Simulation summary

* Cs2FeBrF6 (I4/mmm), +2.4% uniaxial strain along [110], other dimensions held: MACE-MPA-0 (machine-learned potential) E_strain 1.159 meV atom⁻¹, uniaxial normal stress (compression negative) 0.707 GPa
* Ti2TaV3C4 (P-3m1): optB86b-vdW (remark: doubtful: it includes the strain energy of another functional's geometry) E_form -0.5 eV atom⁻¹